When Ba2SeSO6 [Pm] is calculated with DFT (PBEsol), the mass per unit volume is 4.860 g/cc, the average nearest-neighbor distance ⟨dNN⟩ is 1.853 Å, the cell parameter a is 4.642 Å, the lattice parameter b is 5.532 Å, the c is 6.689 Å and the ∠(a, c) of the conventional cell is 106.6 degrees.